First-principles data

With HSE06, we obtain for interstitial Ru in cubic CaF2 a d_min(Ru–F), q = +4 of 2.01 Å, a d_min(Ru–F), q = +3 of 2.02 Å, a d_min(Ru–F), q = +2 of 2.08 Å, a d_min(Ru–F), q = +1 of 2.36 Å, a d_min(Ru–F), q = 0 of 2.39 Å and a d_min(Ru–F), q = -1 of 2.06 Å.